{"compound": "δ-Al3Ni2", "system": "Fe-for-Ni substitution, 1 in every 18 substituted", "method": "DFT (PBEsol)", "density of states within about 0.4 eV of the Fermi level [states/eV per atom]": 0.343}
{"compound": "tetragonal NpAu2Si2 (neptunium gold silicide)", "space_group": "I4/mmm", "method": "MS-B86bl", "density of states within about 0.4 eV of the Fermi level [states/eV per atom]": 1.021, "spin polarisation near the Fermi level [%]": 74.55, "largest spin moment on one atom [μB]": 3.736}
{"compound": "monoclinic Ni2AgSb4 (nickel silver antimonide)", "space_group": "C2/m", "method": "DFT (r2SCAN)", "density of states within about 0.4 eV of the Fermi level [states/eV per atom]": 0.349}
{"compound": "YCu4P2", "space_group": "P42/mnm", "system": "neutral P-on-Cu antisite, 28-atom cell", "method": "r2SCAN+SOC", "density of states within about 0.4 eV of the Fermi level [states/eV per atom]": 0.239}
{"compound": "Ti2Ag", "space_group": "I4/mmm", "method": "vdW-DF-cx", "density of states within about 0.4 eV of the Fermi level [states/eV per atom]": 0.817}
{"compound": "cubic Cr23C6 (chromium carbide)", "space_group": "Fm-3m", "system": "Ga-for-Cr substitution (4-fold site), 1 in every 23 substituted", "method": "DFT (r2SCAN)", "density of states within about 0.4 eV of the Fermi level [states/eV per atom]": 0.828}
{"compound": "rhombohedral Ba6PdN (barium palladium nitride)", "space_group": "R-3", "system": "C-for-N substitution, 1 in every 4 substituted", "method": "DFT (PBEsol)", "density of states within about 0.4 eV of the Fermi level [states/eV per atom]": 1.066}
{"compound": "tetragonal Nb-Ru-Ni compound NbRu2Ni", "space_group": "P4/mmm", "system": "Ta-for-Nb substitution, 1 in every 8 substituted", "method": "hybrid DFT (HSE06)", "density of states within about 0.4 eV of the Fermi level [states/eV per atom]": 0.560}